First-principles data

r²SCAN run on Ca4AlGe3 (Pmm2) finished: mean net atomic charge of Ca from Bader analysis = 1.35 e, mean net atomic charge of Al from Bader analysis = -0.39 e, mean net atomic charge of Ge from Bader analysis = -1.67 e
r²SCAN run on Cu2 Ti1 (#63) finished: formation energy per atom = -0.13 eV atom⁻¹
r2SCAN+rVV10 run on S4 Sn5 Te1 (#12) finished: number of electrons in occupied 5s states per Sn atom = 1.9, centroid of the occupied Sn 5s PDOS (E_F = 0) = -6.43 eV, number of electrons in occupied 5p states per Sn atom = 1.7, number of electrons in occupied 5s states per Te atom = 1.7, centroid of the occupied Te 5s PDOS (E_F = 0) = -12.03 eV, number of electrons in occupied 5p states per Te atom = 4.3
r²SCAN run on LaNi5Sn2 (Immm) finished: formation energy per atom = -0.21 eV atom⁻¹